{"formula": "gas-phase dissociative ionization e⁻ + MgCp(SiMe3) → Mg(SiMe3)⁺ + Cp + 2 e⁻", "xc": "ωB97M-V//ωB97X-D3(BJ)", "remark": "not checked against measurements", "thermochemical reaction threshold ΔE(0 K) [eV]": 9.30}
{"formula": "F⁻ attack on SiH3-OH with Si–O bond breaking in aqueous medium", "case": "1 M etchant, 3 more waters treated explicitly, associative channel", "xc": "PBE0-D3(BJ)/SMD//B3LYP-D4", "remark": "this method missed its lab check", "relative Gibbs energy of the post-reaction complex (25 °C, separated reactants as zero) [kJ/mol]": 80.3}
{"formula": "indium zinc oxide (amorphous, 1 In per 2 Zn)", "case": "O atom (bonded to 1 In and 3 Zn; 3.54 Å from the defect) at interstitial H (charge -1; as a hydroxyl; nearest metals In at 2.5 Å, In at 2.6 Å, In at 2.8 Å, In at 2.9 Å and In at 3.3 Å)", "xc": "HSE06 on r²SCAN geometries", "remark": "such values missed their lab check; a learned potential made the glass; metals trap two of the electrons, and in HSE06 such forms are almost never as stable as charge +1; includes a lasting rearrangement of the glass", "¹⁷O C_Q [MHz]": -2.58}
{"formula": "surface decomposition of PF3* to PF2* + F* on the Si termination of Mo5Si3(110)", "xc": "RPBE//rev-vdW-DF2", "remark": "not checked against measurements", "energy of reaction with all species adsorbed separately [eV]": -1.06}
{"formula": "interstitial H in amorphous InGaZnO4 of low density (4.75 g/cm³)", "case": "168-atom sample no. 7", "xc": "r²SCAN + transition-state theory", "remark": "a learned potential made the glass; the activation energy is too high, to judge by measurements", "log D (base 10, D in cm²/s) for the +1 charge state at 100 °C": -18.3, "log D (base 10, D in cm²/s) for the +1 charge state at 200 °C": -14.9, "log D (base 10, D in cm²/s) for the +1 charge state at 300 °C": -12.6, "log D (base 10, D in cm²/s) for the +1 charge state at 400 °C": -11.1}
{"formula": "bare RuO2(110)", "case": "ordered monolayer of the sulfonic acid C6H6O3S (R-SO3H → RSO3* + H*, R = phenyl, H* on a surface anion), 3.4 molecules per nm², 2 per cell", "xc": "optB88-vdW on rev-vdW-DF2 geometries", "remark": "not checked against measurements; r2SCAN+rVV10's magnetism here may be an artefact; without spin, though the layer may be magnetic", "monolayer formation energy per molecule from the uncoated substrate and the vapor (negative values favorable) [eV]": -3.12}
{"formula": "the reaction CCHCHC* → CHCHC* + C* on Pt(111)", "xc": "r²SCAN+rVV10//rev-vdW-DF2", "remark": "not checked against measurements", "energy of reaction with all species adsorbed separately [eV]": 0.31}
{"formula": "gas-phase dissociative ionization e⁻ + SrCp2 → SrCp + Cp⁺ + 2 e⁻", "xc": "CCSD(T)//ωB97X-D3(BJ)", "remark": "not checked against measurements", "thermochemical reaction threshold ΔE(0 K) [eV]": 12.26}